Relaxed structures from a DFT study of interstitial O near the interface of amorphous Al2O3 on bixbyite In2O3(001)

They can include metastable forms and reference structures, such as a clean host or a free molecule. Learned potentials proposed many of the starting structures, and made any amorphous part.

A periodic cell (Al44In48O139, charge +1, net moment 1 μB), relaxed in r2SCAN:
231
Lattice="10.1571 0 0 0 10.1571 0 0 0 26.5713" pbc="T T T"
O 6.687 4.076 0.052
O 2.195 4.49 0.122
O 3.92 9.344 0.297
In 0.297 5.111 0.727
In 7.965 2.606 1.043
In 2.684 7.751 0.992
In 0.217 9.759 1.056
In 2.742 2.724 1.21
In 5.333 5.377 1.202
In 7.657 7.644 1.215
In 5.272 0.476 1.298
O 9.325 1.184 2.039
O 1.329 6.437 2.057
O 6.356 9.045 2.123
O 4.252 3.954 2.193
O 4.038 6.742 2.317
O 1.728 9.146 2.408
O 9.222 5.094 2.459
O 6.737 6.274 2.548
O 9.11 8.6 2.462
O 3.684 1.274 2.552
O 6.53 1.689 2.571
O 1.404 3.569 2.6
O 8.47 3.826 2.671
In 7.852 0.095 3.334
In 2.67 5.186 3.293
In 0.506 7.692 3.646
In 10.047 2.648 3.706
In 5.514 7.729 3.676
In 4.962 2.648 3.764
In 2.673 0.128 4.011
In 7.775 5.296 4.174
O 1.384 1.687 4.845
O 1.738 6.325 4.849
O 4.01 8.705 4.752
O 6.794 9.186 4.848
O 8.781 1.26 4.852
O 6.444 3.678 4.855
O 3.672 4.116 4.884
O 9.118 6.866 4.87
O 1.256 9.089 5.2
O 4.119 1.325 5.274
O 9.232 4.044 5.259
O 6.309 6.462 5.287
In 0.176 0.481 6.241
In 2.712 2.7 6.24
In 7.8 2.699 6.235
In 0.168 5.59 6.246
In 2.679 7.764 6.216
In 5.241 9.966 6.22
In 5.218 4.888 6.26
In 7.765 7.81 6.255
O 6.357 1.368 7.179
O 1.289 4.048 7.21
O 4.099 6.436 7.202
O 9.199 9.134 7.205
O 3.646 9.205 7.538
O 1.733 1.282 7.585
O 9.136 1.737 7.636
O 6.816 4.131 7.566
O 8.739 6.367 7.575
O 1.345 6.821 7.647
O 6.417 8.769 7.642
O 4.036 3.663 7.678
In 7.768 0.185 8.422
In 2.691 5.248 8.45
In 0.51 2.712 8.772
In 5.59 2.713 8.786
In 4.866 7.801 8.761
In 9.96 7.789 8.783
In 2.689 0.174 9.112
In 7.774 5.258 9.108
O 6.422 6.842 9.843
O 6.805 1.3 9.948
O 4.023 1.751 9.934
O 9.127 3.677 9.877
O 1.337 8.771 9.892
O 1.719 4.14 9.994
O 3.64 6.396 9.973
O 8.73 9.227 9.951
O 6.373 4.081 10.317
O 9.199 6.449 10.348
O 4.095 9.167 10.319
O 1.259 1.376 10.359
In 5.199 0.552 11.329
In 7.798 2.734 11.289
In 0.149 4.897 11.315
In 5.259 5.63 11.292
In 2.685 7.839 11.306
In 7.731 7.81 11.291
In 0.123 10.014 11.313
In 2.681 2.697 11.354
O 4.137 4.061 12.18
O 6.284 9.155 12.234
O 1.24 6.451 12.345
O 9.191 1.395 12.385
O 6.426 1.837 12.628
O 6.807 6.387 12.62
O 8.767 4.143 12.66
O 4.03 6.904 12.693
O 9.097 8.786 12.658
O 1.682 9.212 12.666
O 1.374 3.673 12.776
O 3.621 1.337 12.854
In 7.678 0.159 13.425
In 2.739 5.301 13.394
In 4.931 2.787 13.835
In 0.405 7.757 13.808
In 9.992 2.761 13.935
In 5.506 7.786 13.933
In 7.886 5.343 14.168
In 2.543 0.105 14.277
O 3.908 4.36 14.837
O 8.932 7.006 14.906
O 6.968 9.002 14.88
O 4.143 9.099 15.011
O 1.066 1.454 15.108
O 6.724 3.614 15.058
O 8.678 1.155 15.201
O 5.794 1.306 15.185
O 2.102 6.321 15.245
O 6.128 6.21 15.274
O 9.356 4.187 15.381
O 1.102 8.943 15.446
Al 7.256 2.047 15.775
Al 7.977 8.101 15.935
Al 4.758 0.223 16.065
Al 10.123 0.207 16.101
Al 5.978 4.759 16.212
O 3.339 1.237 16.323
Al 3.084 5.002 16.294
O 1.639 3.934 16.455
Al 1.703 7.382 16.651
Al 1.893 2.139 16.76
Al 0.08 4.816 16.757
O 9.112 9.083 16.919
O 4.625 4.118 17.159
O 0.173 6.543 17.256
O 7.437 4.9 17.359
O 7.025 7.657 17.353
O 0.589 1.125 17.547
O 7.321 2.115 17.544
O 5.623 10.002 17.522
O 3.027 6.274 17.59
O 1.423 8.585 17.994
Al 9.827 8.123 18.327
Al 7.999 3.532 18.402
O 9.773 3.993 18.375
Al 7.429 6.323 18.374
O 2.398 2.817 18.533
Al 5.848 8.453 18.467
Al 4.123 3.229 18.579
Al 6.525 0.883 18.69
O 4.171 8.233 18.963
O 5.916 6.504 19.233
Al 0.711 0.714 19.274
Al 3.788 6.422 19.282
Al 2.557 8.76 19.3
O 4.998 1.847 19.379
O 8.743 6.947 19.426
Al 1.064 3.587 19.466
O 6.812 9.44 19.564
O 9.719 9.513 19.621
O 6.897 3.95 19.703
O 4.173 4.584 19.702
O 2.409 0.287 19.773
O 7.697 1.468 20.022
O 2.171 7.254 20.124
O 0.251 2.177 20.211
O 1.78 4.709 20.64
Al 5.865 5.285 20.595
Al 8.21 9.867 20.637
Al 3.904 1.005 20.749
Al 6.464 2.569 20.883
O 4.35 6.337 21.2
Al 8.462 6.799 21.226
Al 1.502 6.302 21.437
O 3.063 2.417 21.521
Al 3.585 4.214 21.467
Al 9.263 2.285 21.618
O 5.527 1.196 21.702
O 7.179 5.742 21.738
O 5.401 3.919 21.77
O 7.859 8.401 21.765
O 3.696 9.473 21.758
O 9.113 0.55 22.037
O 9.949 6.138 21.962
O 7.747 3.007 22.06
Al 3.937 7.72 22.178
O 0.172 3.365 22.606
O 2.302 7.281 22.747
Al 1.867 2.774 22.898
O 1.455 0.903 22.952
Al 6.822 4.209 23.064
O 2.792 4.446 23.056
Al 2.905 10.114 23.189
Al 6.941 8.321 23.299
Al 10.116 0.046 23.392
Al 5.698 1.155 23.436
Al 9.873 4.946 23.378
O 5.201 7.816 23.473
O 0.054 8.532 23.928
O 6.888 10.017 23.961
O 4.094 0.862 24.118
O 6.168 2.693 24.114
O 8.309 4.69 24.116
O 5.911 5.335 24.219
O 7.846 7.33 24.407
O 0.844 5.753 24.527
Al 1.714 7.588 24.495
O 2.52 9.224 24.613
O 1.734 2.96 24.673
O 9.474 1.02 24.803
Al 2.499 4.737 24.903
Al 4.904 6.648 24.862
O 3.177 6.644 25.238
Al 7.412 5.706 25.322
Al 7.891 0.342 25.36
Al 9.362 7.774 25.352
O 4.3 4.368 25.531
Al 0.505 2.151 25.602
Al 3.239 0.367 25.734
Al 5.507 2.998 25.708
O 6.028 6.759 26.297
O 0.87 7.952 26.265
O 8.561 9.141 26.309
O 6.848 1.294 26.376
O 1.612 1.037 26.539
O 4.263 1.865 26.47
O 8.788 6.338 26.455
O 9.703 3.233 26.568

A periodic cell (Al44In48O139, charge +2), relaxed in r2SCAN:
231
Lattice="10.1571 0 0 0 10.1571 0 0 0 26.5713" pbc="T T T"
O 1.587 1.081 0.019
O 6.525 4.013 0.126
O 1.834 4.411 0.091
O 3.961 9.504 0.238
In 2.839 7.869 0.82
In 10.066 4.801 0.879
In 7.837 2.61 1.142
In 0.223 9.754 1.085
In 2.697 2.773 1.239
In 5.376 5.412 1.25
In 7.615 7.743 1.159
In 5.29 0.56 1.259
O 1.792 6.285 1.833
O 9.33 1.213 2.081
O 0.427 6.444 2.093
O 6.317 9.09 2.139
O 4.215 4.004 2.231
O 4.124 6.817 2.306
O 8.721 4.061 2.436
O 1.746 9.061 2.422
O 3.662 1.312 2.539
O 6.85 6.309 2.511
O 9.063 8.68 2.513
O 6.499 1.71 2.636
O 1.376 3.675 2.634
In 7.829 0.118 3.357
In 2.772 5.172 3.409
In 10.013 2.664 3.665
In 5.551 7.75 3.683
In 4.941 2.647 3.788
In 0.434 7.855 3.775
In 2.687 0.133 3.999
In 7.825 5.209 4.05
O 1.381 1.705 4.821
O 6.471 3.669 4.823
O 1.728 6.385 4.789
O 9.105 6.811 4.846
O 4.019 8.711 4.765
O 8.771 1.274 4.867
O 6.802 9.18 4.873
O 3.706 4.106 4.954
O 9.239 4.03 5.228
O 6.342 6.421 5.232
O 4.115 1.317 5.28
O 1.278 9.136 5.255
In 0.166 0.519 6.249
In 7.801 2.695 6.234
In 0.17 5.574 6.229
In 2.708 7.767 6.223
In 7.753 7.766 6.248
In 5.245 9.958 6.23
In 2.713 2.677 6.262
In 5.27 4.894 6.274
O 6.359 1.361 7.184
O 1.292 4.046 7.201
O 4.122 6.434 7.198
O 9.197 9.123 7.182
O 1.732 1.281 7.595
O 6.835 4.12 7.569
O 8.753 6.352 7.572
O 1.356 6.812 7.617
O 6.424 8.747 7.646
O 3.657 9.204 7.553
O 9.134 1.741 7.651
O 4.051 3.66 7.687
In 7.771 0.169 8.416
In 2.705 5.241 8.442
In 0.516 2.712 8.782
In 5.596 2.702 8.793
In 4.875 7.797 8.773
In 9.971 7.785 8.765
In 2.696 0.169 9.12
In 7.789 5.251 9.115
O 6.813 1.286 9.95
O 4.03 1.742 9.94
O 9.136 3.675 9.885
O 6.433 6.832 9.855
O 1.344 8.76 9.886
O 8.741 9.217 9.946
O 1.729 4.136 9.991
O 3.647 6.389 9.969
O 6.383 4.073 10.318
O 9.211 6.446 10.345
O 4.103 9.159 10.33
O 1.268 1.37 10.363
In 5.206 0.544 11.333
In 7.807 2.723 11.287
In 0.16 4.894 11.316
In 5.262 5.618 11.291
In 2.69 7.83 11.305
In 7.744 7.801 11.291
In 0.135 10.004 11.31
In 2.689 2.693 11.355
O 4.145 4.053 12.185
O 6.299 9.147 12.238
O 1.25 6.446 12.346
O 9.203 1.387 12.381
O 6.437 1.83 12.63
O 6.808 6.381 12.634
O 8.775 4.134 12.66
O 4.039 6.895 12.689
O 9.109 8.773 12.659
O 1.693 9.208 12.665
O 1.383 3.67 12.777
O 3.631 1.333 12.858
In 7.696 0.158 13.42
In 2.746 5.295 13.398
In 4.939 2.779 13.837
In 0.43 7.755 13.811
In 10.005 2.753 13.934
In 5.503 7.791 13.924
In 7.896 5.327 14.167
In 2.549 0.106 14.28
O 3.929 4.368 14.841
O 8.93 7.013 14.898
O 6.983 8.989 14.874
O 4.152 9.095 15.008
O 1.071 1.452 15.111
O 6.727 3.605 15.064
O 8.687 1.147 15.198
O 5.81 1.286 15.18
O 2.109 6.323 15.243
O 6.131 6.2 15.276
O 9.363 4.191 15.376
O 1.105 8.941 15.451
Al 7.267 2.036 15.78
Al 7.991 8.106 15.95
Al 4.761 0.216 16.071
Al 10.133 0.207 16.108
Al 5.985 4.743 16.229
O 3.347 1.24 16.312
Al 3.09 4.997 16.3
O 1.643 3.929 16.443
Al 1.704 7.375 16.658
Al 1.9 2.138 16.769
Al 0.084 4.807 16.763
O 9.114 9.088 16.928
O 4.626 4.111 17.164
O 0.16 6.542 17.234
O 7.02 7.639 17.34
O 7.444 4.89 17.364
O 7.328 2.11 17.545
O 5.631 9.991 17.519
O 0.6 1.12 17.552
O 3.011 6.261 17.599
O 1.423 8.573 18.001
Al 9.828 8.134 18.343
Al 8.008 3.519 18.415
O 9.782 3.993 18.378
Al 7.441 6.316 18.38
O 2.4 2.827 18.529
Al 5.849 8.438 18.473
Al 4.127 3.228 18.592
Al 6.528 0.877 18.692
O 4.168 8.222 18.95
O 5.933 6.511 19.24
Al 0.715 0.715 19.286
Al 3.772 6.42 19.298
Al 2.562 8.762 19.306
O 5.003 1.84 19.378
O 8.75 6.962 19.422
Al 1.072 3.594 19.482
O 6.816 9.434 19.559
O 9.719 9.516 19.629
O 6.905 3.945 19.71
O 4.182 4.588 19.705
O 2.416 0.288 19.775
O 7.696 1.469 20.025
O 2.175 7.263 20.137
O 0.252 2.18 20.214
O 1.795 4.722 20.649
Al 5.87 5.286 20.596
Al 8.198 9.863 20.646
Al 3.921 1.003 20.753
Al 6.465 2.568 20.894
O 4.355 6.34 21.203
Al 8.466 6.821 21.228
O 3.069 2.422 21.497
Al 3.592 4.216 21.476
Al 1.525 6.32 21.461
Al 9.258 2.271 21.62
O 5.532 1.209 21.721
O 7.211 5.722 21.718
O 5.407 3.926 21.775
O 7.824 8.402 21.781
O 3.721 9.473 21.762
O 9.963 6.164 21.945
O 9.106 0.534 22.03
O 7.741 2.978 22.089
Al 3.974 7.721 22.206
O 0.168 3.374 22.584
O 2.344 7.29 22.78
O 1.44 0.898 22.878
Al 1.854 2.756 22.857
Al 6.852 4.215 23.065
O 2.776 4.421 23.066
Al 2.906 10.14 23.17
Al 9.889 4.968 23.345
Al 6.899 8.33 23.33
Al 10.127 0.004 23.361
Al 5.697 1.198 23.464
O 5.185 7.765 23.522
O 0.084 8.496 23.912
O 6.858 10.034 23.984
O 4.065 0.936 24.088
O 8.346 4.715 24.11
O 6.118 2.747 24.16
O 6.002 5.374 24.168
O 7.894 7.385 24.409
O 0.873 5.774 24.476
Al 1.726 7.662 24.508
O 2.459 9.341 24.625
O 1.699 2.901 24.651
O 9.479 0.942 24.772
Al 2.36 4.679 24.913
Al 4.818 6.471 24.915
Al 7.432 5.811 25.241
Al 7.895 0.31 25.378
O 3.152 6.883 25.399
Al 9.416 7.761 25.379
O 4.13 4.618 25.527
Al 0.46 2.087 25.575
Al 5.288 3.251 25.624
Al 3.217 0.503 25.701
O 6.032 6.75 26.282
O 0.864 8.031 26.296
O 8.583 9.111 26.323
O 4.204 2.009 26.434
O 9.509 3.087 26.45
O 6.907 1.159 26.498
O 8.756 6.302 26.473

A periodic cell (Al44In48O139, charge +2), relaxed in r2SCAN:
231
Lattice="10.1571 0 0 0 10.1571 0 0 0 26.5713" pbc="T T T"
O 6.674 4.085 0.042
O 2.274 4.482 0.119
O 3.935 9.36 0.287
In 0.321 5.128 0.692
In 7.969 2.612 1.024
In 2.704 7.757 0.969
In 0.221 9.756 1.053
In 2.754 2.691 1.228
In 5.34 5.383 1.227
In 7.659 7.654 1.218
In 5.296 0.485 1.282
O 9.333 1.198 2.026
O 1.34 6.425 2.026
O 6.36 9.049 2.127
O 4.252 3.95 2.197
O 4.043 6.749 2.32
O 9.213 5.105 2.424
O 1.739 9.133 2.397
O 9.118 8.607 2.462
O 3.701 1.263 2.55
O 6.543 1.702 2.567
O 1.384 3.588 2.559
O 8.489 3.851 2.646
O 6.753 6.276 2.556
In 7.856 0.101 3.333
In 2.684 5.189 3.292
In 0.513 7.696 3.64
In 10.049 2.64 3.7
In 5.523 7.737 3.685
In 4.974 2.645 3.77
In 2.686 0.12 4.009
In 7.779 5.3 4.189
O 8.791 1.264 4.845
O 1.398 1.696 4.822
O 1.741 6.33 4.831
O 4.016 8.705 4.755
O 6.802 9.191 4.85
O 6.455 3.682 4.852
O 3.677 4.115 4.879
O 9.125 6.866 4.864
O 9.243 4.044 5.241
O 1.262 9.094 5.193
O 4.126 1.325 5.272
O 6.314 6.467 5.291
In 0.185 0.483 6.238
In 2.72 2.7 6.24
In 7.808 2.701 6.237
In 0.175 5.589 6.243
In 2.685 7.766 6.217
In 5.248 9.968 6.226
In 5.223 4.891 6.263
In 7.774 7.814 6.257
O 6.366 1.37 7.178
O 1.295 4.048 7.204
O 4.102 6.437 7.2
O 9.208 9.136 7.205
O 3.652 9.206 7.538
O 1.739 1.282 7.574
O 9.145 1.738 7.63
O 6.824 4.133 7.563
O 8.746 6.366 7.572
O 1.35 6.822 7.638
O 6.424 8.77 7.644
O 4.043 3.664 7.675
In 7.776 0.186 8.422
In 2.697 5.248 8.448
In 0.516 2.714 8.769
In 5.595 2.713 8.786
In 4.872 7.802 8.762
In 9.967 7.787 8.782
In 2.696 0.175 9.109
In 7.781 5.258 9.108
O 6.428 6.841 9.849
O 6.811 1.298 9.947
O 4.029 1.751 9.932
O 9.133 3.677 9.875
O 1.343 8.77 9.889
O 1.725 4.139 9.992
O 3.646 6.395 9.97
O 8.736 9.225 9.952
O 6.378 4.08 10.316
O 9.203 6.448 10.348
O 4.101 9.167 10.319
O 1.266 1.376 10.352
In 5.204 0.551 11.327
In 7.804 2.732 11.286
In 0.156 4.896 11.313
In 5.26 5.626 11.29
In 2.689 7.839 11.303
In 7.737 7.808 11.291
In 0.132 10.013 11.311
In 2.686 2.697 11.351
O 4.141 4.059 12.184
O 6.291 9.153 12.237
O 1.247 6.45 12.343
O 9.2 1.394 12.382
O 6.433 1.834 12.627
O 6.805 6.386 12.629
O 8.774 4.14 12.658
O 4.034 6.903 12.689
O 9.103 8.782 12.659
O 1.687 9.212 12.666
O 1.382 3.673 12.779
O 3.626 1.337 12.855
In 7.69 0.161 13.421
In 2.744 5.301 13.396
In 4.936 2.784 13.831
In 0.418 7.757 13.806
In 10.001 2.758 13.932
In 5.501 7.797 13.923
In 7.893 5.334 14.165
In 2.545 0.107 14.277
O 3.94 4.386 14.843
O 8.929 7.013 14.901
O 6.975 8.998 14.877
O 4.144 9.099 15.011
O 1.066 1.45 15.111
O 6.722 3.611 15.056
O 8.68 1.151 15.201
O 5.801 1.296 15.183
O 2.096 6.32 15.245
O 6.136 6.215 15.275
O 9.356 4.189 15.377
O 1.1 8.939 15.452
Al 7.26 2.043 15.776
Al 7.978 8.101 15.946
Al 4.756 0.221 16.069
Al 10.123 0.204 16.105
Al 5.964 4.751 16.207
O 3.343 1.243 16.32
Al 3.082 5.003 16.297
O 1.64 3.93 16.448
Al 1.695 7.383 16.652
Al 1.891 2.136 16.762
Al 0.08 4.811 16.757
O 9.107 9.083 16.927
O 4.618 4.115 17.164
O 0.158 6.542 17.247
O 7.425 4.894 17.358
O 7.015 7.646 17.351
O 0.589 1.12 17.55
O 7.319 2.111 17.545
O 5.619 9.995 17.525
O 3.013 6.271 17.595
O 1.415 8.576 18.003
Al 9.82 8.122 18.337
Al 7.994 3.53 18.401
O 9.769 3.99 18.37
Al 7.424 6.314 18.378
O 2.392 2.816 18.532
Al 5.84 8.444 18.475
Al 4.117 3.225 18.581
Al 6.526 0.876 18.69
O 4.162 8.225 18.968
O 5.917 6.507 19.245
Al 0.706 0.71 19.278
Al 3.771 6.418 19.288
Al 2.549 8.757 19.309
O 5 1.848 19.385
O 8.738 6.939 19.433
Al 1.056 3.583 19.465
O 6.81 9.434 19.565
O 9.713 9.508 19.63
O 6.901 3.953 19.711
O 4.168 4.583 19.701
O 2.405 0.285 19.777
O 7.694 1.464 20.028
O 2.164 7.253 20.14
O 0.245 2.174 20.214
O 1.77 4.706 20.64
Al 5.855 5.281 20.596
Al 8.201 9.859 20.643
Al 3.899 1.002 20.751
Al 6.452 2.561 20.879
O 4.339 6.329 21.208
Al 8.452 6.793 21.235
Al 1.492 6.295 21.448
O 3.057 2.416 21.522
Al 3.576 4.214 21.459
Al 9.246 2.275 21.611
O 5.518 1.19 21.707
O 5.391 3.914 21.769
O 7.168 5.73 21.755
O 7.843 8.392 21.773
O 3.688 9.465 21.764
O 9.101 0.542 22.044
O 9.938 6.131 21.98
O 7.731 2.992 22.067
Al 3.924 7.712 22.186
O 0.153 3.356 22.612
O 2.29 7.273 22.767
O 1.445 0.904 22.948
Al 1.852 2.769 22.885
O 2.774 4.455 23.044
Al 6.813 4.197 23.056
Al 2.899 10.12 23.188
Al 6.922 8.317 23.306
Al 10.11 0.043 23.392
Al 5.694 1.157 23.44
Al 9.855 4.933 23.385
O 5.183 7.801 23.49
O 0.042 8.525 23.929
O 6.879 10.016 23.967
O 4.088 0.865 24.118
O 6.142 2.704 24.121
O 8.286 4.684 24.124
O 5.888 5.33 24.217
O 7.83 7.321 24.412
Al 1.7 7.614 24.506
O 0.829 5.722 24.557
O 2.498 9.246 24.619
O 1.739 2.962 24.667
O 9.478 1.016 24.813
Al 2.481 4.736 24.868
Al 4.873 6.64 24.888
Al 7.402 5.703 25.338
O 3.148 6.686 25.273
Al 7.891 0.332 25.361
Al 9.346 7.773 25.353
O 4.273 4.446 25.523
Al 0.514 2.147 25.596
Al 3.245 0.379 25.728
Al 5.458 3.053 25.693
O 6.02 6.752 26.304
O 0.855 7.955 26.267
O 8.555 9.133 26.311
O 6.867 1.279 26.39
O 1.621 1.049 26.547
O 4.268 1.888 26.461
O 8.783 6.336 26.459
O 9.731 3.26 26.558

A periodic cell (Al44In48O139), relaxed in r2SCAN:
231
Lattice="10.1571 0 0 0 10.1571 0 0 0 26.5713" pbc="T T T"
O 9.586 3.21 0.002
O 1.959 4.559 0.201
O 3.859 9.42 0.322
In 5.016 5.335 0.954
In 2.615 7.778 0.971
In 7.527 7.823 0.997
In 0.094 4.964 1.057
In 0.174 9.817 1.075
In 2.655 2.767 1.178
In 7.857 2.757 1.155
In 5.248 0.57 1.253
O 9.281 1.237 2.087
O 1.19 6.433 2.146
O 6.276 9.112 2.111
O 4.098 3.962 2.192
O 3.998 6.789 2.268
O 9.038 8.649 2.432
O 1.68 9.159 2.418
O 3.637 1.308 2.534
O 8.806 4.129 2.527
O 6.488 1.759 2.607
O 1.36 3.611 2.649
O 6.309 5.326 2.612
O 7.081 6.6 2.65
In 7.806 0.113 3.314
In 2.646 5.218 3.307
In 9.988 2.644 3.68
In 4.904 2.692 3.744
In 0.436 7.74 3.651
In 5.494 7.74 3.664
In 2.654 0.139 3.989
In 7.819 5.112 4.163
O 1.349 1.685 4.841
O 9.117 6.765 4.84
O 3.988 8.699 4.75
O 6.774 9.17 4.845
O 8.744 1.232 4.872
O 6.434 3.579 4.918
O 3.657 4.127 4.904
O 1.73 6.333 4.877
O 6.321 6.403 5.243
O 1.239 9.085 5.207
O 4.097 1.316 5.267
O 9.238 3.967 5.324
In 0.154 0.469 6.23
In 2.695 2.686 6.228
In 0.173 5.565 6.244
In 2.667 7.754 6.213
In 7.748 7.753 6.206
In 5.224 9.95 6.205
In 7.78 2.636 6.273
In 5.226 4.87 6.252
O 6.327 1.324 7.217
O 1.286 4.031 7.224
O 4.101 6.42 7.203
O 9.176 9.095 7.182
O 3.638 9.188 7.541
O 1.721 1.266 7.586
O 6.81 4.102 7.592
O 8.735 6.343 7.569
O 6.408 8.724 7.62
O 9.123 1.688 7.671
O 4.03 3.643 7.682
O 1.345 6.803 7.662
In 7.745 0.133 8.419
In 2.696 5.229 8.446
In 0.505 2.691 8.771
In 5.58 2.696 8.795
In 4.863 7.78 8.751
In 9.951 7.772 8.766
In 2.686 0.159 9.106
In 7.772 5.241 9.107
O 6.42 6.827 9.85
O 4.018 1.733 9.943
O 9.128 3.661 9.881
O 1.331 8.755 9.891
O 8.727 9.203 9.949
O 6.803 1.274 9.96
O 1.72 4.124 9.999
O 3.639 6.378 9.977
O 6.373 4.064 10.332
O 9.197 6.432 10.347
O 4.095 9.151 10.318
O 1.26 1.36 10.364
In 5.199 0.535 11.331
In 7.798 2.715 11.287
In 0.149 4.882 11.312
In 5.259 5.618 11.294
In 2.686 7.825 11.301
In 7.733 7.791 11.293
In 0.124 9.996 11.308
In 2.679 2.684 11.355
O 4.137 4.049 12.181
O 6.286 9.14 12.238
O 1.24 6.439 12.344
O 9.194 1.38 12.383
O 6.428 1.824 12.636
O 6.809 6.375 12.626
O 8.766 4.129 12.662
O 4.032 6.893 12.695
O 9.102 8.772 12.656
O 1.689 9.2 12.665
O 1.372 3.661 12.776
O 3.624 1.326 12.858
In 7.684 0.148 13.423
In 2.738 5.289 13.393
In 4.934 2.777 13.84
In 0.415 7.749 13.811
In 9.992 2.753 13.937
In 5.51 7.774 13.938
In 7.89 5.333 14.172
In 2.548 0.097 14.282
O 3.889 4.333 14.834
O 8.937 7.002 14.903
O 6.977 8.993 14.878
O 4.151 9.089 15.014
O 1.072 1.454 15.11
O 6.73 3.606 15.067
O 8.684 1.152 15.198
O 5.795 1.297 15.189
O 2.115 6.324 15.241
O 6.121 6.191 15.274
O 9.367 4.189 15.379
O 1.107 8.945 15.441
Al 7.259 2.035 15.778
Al 7.996 8.105 15.936
Al 4.763 0.212 16.074
Al 10.137 0.212 16.104
Al 6.004 4.753 16.234
O 3.339 1.222 16.323
Al 3.094 4.995 16.295
O 1.645 3.933 16.453
Al 1.716 7.374 16.658
Al 1.905 2.143 16.769
Al 0.086 4.813 16.762
O 9.126 9.09 16.917
O 4.636 4.114 17.158
O 0.182 6.543 17.249
O 7.046 7.651 17.344
O 7.466 4.897 17.364
O 7.329 2.109 17.541
O 5.639 9.99 17.521
O 0.599 1.13 17.551
O 3.032 6.268 17.589
O 1.438 8.59 17.986
Al 9.842 8.139 18.333
Al 8.015 3.516 18.411
O 9.787 3.995 18.379
Al 7.464 6.326 18.375
O 2.412 2.83 18.532
Al 5.867 8.435 18.474
Al 4.138 3.239 18.593
Al 6.526 0.877 18.698
O 4.181 8.232 18.947
O 5.946 6.516 19.221
Al 0.718 0.726 19.285
Al 3.779 6.428 19.294
Al 2.573 8.775 19.296
O 4.994 1.837 19.368
O 8.771 6.974 19.416
Al 1.086 3.603 19.48
O 6.824 9.432 19.568
O 9.727 9.525 19.622
O 6.894 3.938 19.686
O 4.191 4.599 19.704
O 2.416 0.299 19.773
O 7.696 1.467 20.012
O 2.179 7.265 20.105
O 0.264 2.191 20.211
O 1.811 4.733 20.635
Al 5.89 5.297 20.586
Al 8.213 9.879 20.654
Al 3.925 1.024 20.76
Al 6.494 2.581 20.898
O 4.375 6.368 21.185
Al 8.495 6.833 21.223
Al 1.542 6.326 21.445
O 3.086 2.44 21.53
Al 3.617 4.23 21.494
Al 9.316 2.304 21.648
O 5.551 1.214 21.706
O 7.244 5.732 21.673
O 5.433 3.94 21.763
O 7.862 8.414 21.792
O 3.72 9.502 21.752
O 9.986 6.176 21.94
O 9.138 0.563 22.033
O 7.786 3.013 22.055
Al 3.988 7.748 22.19
O 0.219 3.411 22.584
O 2.346 7.324 22.731
O 1.462 0.949 22.948
Al 1.9 2.82 22.934
Al 6.896 4.249 23.054
O 2.815 4.477 23.08
Al 2.909 10.15 23.176
Al 10.135 0.062 23.402
Al 5.705 1.167 23.449
Al 9.923 4.993 23.367
Al 6.951 8.307 23.354
O 5.21 7.798 23.492
O 0.089 8.549 23.922
O 6.887 10.03 23.985
O 4.085 0.909 24.101
O 6.157 2.716 24.105
O 8.395 4.677 24.114
O 6.069 5.399 24.13
O 7.914 7.339 24.439
O 0.853 5.862 24.486
Al 1.738 7.637 24.474
O 2.51 9.283 24.603
O 1.697 3.025 24.703
O 9.471 1.056 24.771
Al 4.875 6.471 24.824
Al 2.427 4.807 25.031
Al 7.447 5.683 25.313
O 3.154 6.727 25.274
Al 7.902 0.396 25.372
Al 9.434 7.733 25.366
Al 0.445 2.209 25.608
Al 5.369 3.179 25.598
O 4.215 4.542 25.593
Al 3.213 0.419 25.73
O 6.002 6.775 26.277
O 0.881 8.028 26.284
O 8.608 9.165 26.26
O 4.233 1.948 26.422
O 1.567 1.093 26.542
O 6.912 1.24 26.496
O 6.628 4.095 26.542
O 8.778 6.328 26.526
